{"compound": "SrNi2", "space_group": "P6/mmm", "method": "r2SCAN", "volumetric mass density [g cm⁻³]": 5.73, "ΔE vs. competing phases [meV/atom]": 111, "energy of cohesion [eV atom⁻¹]": 3.63, "electronic density of states at the Fermi level N(E_F) [per eV per atom]": 0.71}
{"compound": "LuYCBr2", "space_group": "P3m1", "method": "HSE06+D3", "net magnetic moment μ [μB/atom]": 0.00}
{"compound": "Na2Ni3As3", "space_group": "P-6m2, no. 187", "method": "r²SCAN+rVV10", "largest intraband plasma frequency [eV]": 5.26, "plasma frequency anisotropy ω_p,max/ω_p,mid": 3.4}
{"compound": "RaBeCl4", "space_group": "C2/m", "method": "r²SCAN+rVV10", "E_form [eV atom⁻¹]": -2.35}
{"compound": "Pd2Bi2Sb", "space_group": "R3m, no. 160", "method": "r2SCAN", "E_form [eV atom⁻¹]": -0.19}
{"compound": "Hf7Sn3B8", "space_group": "P-6m2, no. 187", "method": "r2SCAN", "net magnetic moment μ [μB/atom]": 0.00}
{"compound": "Hg3TeF6", "space_group": "R-3", "method": "rev-vdW-DF2", "volume [Å³ per atom]": 19.1}
{"compound": "KNa2Cu3P2", "space_group": "R-3m, no. 166", "method": "r2SCAN", "volumetric mass density [g cm⁻³]": 3.60, "ΔE vs. competing phases [meV/atom]": -28, "energy of cohesion [eV atom⁻¹]": 3.12}
{"compound": "ZrTe2Se", "space_group": "P2_1/m, no. 11", "method": "vdW-DF3-opt2", "net magnetic moment μ [μB/atom]": 0.00}
{"compound": "AlO(OH)", "space_group": "Pmn2_1, no. 31", "method": "at 1064 nm, r²SCAN carried to HSE06's gap by Miller's rule", "max. d_SHG (all polarizations parallel, λ = 1064 nm) [pm/V]": 0.71, "d_powder(1064 nm) [pm/V]": 0.41, "nonlinear optical figure of merit d²/n³ for phase matching at 1064 nm [pm²/V²]": 0.033, "largest phase-matchable effective SHG coefficient at 1064 nm [pm/V]": 0.41}
{"compound": "CH2", "space_group": "Pnma, no. 62", "method": "r2SCAN", "net magnetic moment μ [μB/atom]": 0.00}
{"compound": "NaAg2PS4", "space_group": "I-42m, no. 121", "method": "r2SCAN", "volumetric mass density [g cm⁻³]": 3.68, "ΔE vs. competing phases [meV/atom]": 0, "energy of cohesion [eV atom⁻¹]": 3.28}
{"compound": "D022 Pd3In", "method": "phonons alone in r²SCAN, at 300 K", "r2SCAN electron mean free path at 300 K [nm]": 26.5}
{"compound": "YbCdPb", "space_group": "P-62m, no. 189", "method": "r2SCAN", "volumetric mass density [g cm⁻³]": 10.08, "ΔE vs. competing phases [meV/atom]": -31, "energy of cohesion [eV atom⁻¹]": 2.44, "electronic density of states at the Fermi level N(E_F) [per eV per atom]": 0.32}
{"compound": "NaPd4InSi", "space_group": "P4/mmm, no. 123", "method": "PBEsol", "resistivity of a square wire of width 8 nm at 300 K [micro-ohm cm]": 14.5}
{"compound": "NbPdAu", "space_group": "Imm2", "method": "PBEsol", "volume [Å³ per atom]": 16.0}